{"compound": "Sr3As4", "space_group": "Fdd2", "method": "diffusion Monte Carlo on cohesion (with LDA's fixed nodes, against r²SCAN+rVV10)", "diffusion Monte Carlo correction to the cohesive energy [eV per atom]": -0.29}
{"compound": "BaSi7N10", "space_group": "Pc", "method": "diffusion Monte Carlo on cohesion (with LDA's fixed nodes, against r²SCAN)", "diffusion Monte Carlo correction to the cohesive energy [eV per atom]": 0.03}
{"compound": "α-zirconium nitride iodide", "space_group": "Pmmn, orthorhombic", "method": "diffusion Monte Carlo on cohesion (with LDA's fixed nodes, against r²SCAN+rVV10)", "diffusion Monte Carlo correction to the cohesive energy [eV per atom]": -0.04}
{"compound": "Sc2O3", "space_group": "R-3c", "method": "diffusion Monte Carlo on cohesion (with LDA's fixed nodes, against r²SCAN)", "diffusion Monte Carlo correction to the cohesive energy [eV per atom]": -0.10}
{"compound": "monoclinic BeAl₂SiN₄", "space_group": "Pc, monoclinic", "method": "diffusion Monte Carlo on cohesion (with LDA's fixed nodes, against r²SCAN)", "diffusion Monte Carlo correction to the cohesive energy [eV per atom]": -0.05}
{"compound": "wollastonite (calcium metasilicate)", "space_group": "P-1, triclinic", "method": "diffusion Monte Carlo on cohesion (with LDA's fixed nodes, against r²SCAN)", "diffusion Monte Carlo correction to the cohesive energy [eV per atom]": -0.02}
{"compound": "triclinic C₂H₆TeSBr₄", "space_group": "P-1, triclinic", "method": "diffusion Monte Carlo on cohesion (with LDA's fixed nodes, against r²SCAN+rVV10)", "diffusion Monte Carlo correction to the cohesive energy [eV per atom]": -0.05}
{"compound": "LiBeAsO4", "space_group": "R3", "method": "diffusion Monte Carlo on cohesion (with LDA's fixed nodes, against r²SCAN)", "diffusion Monte Carlo correction to the cohesive energy [eV per atom]": 0.00}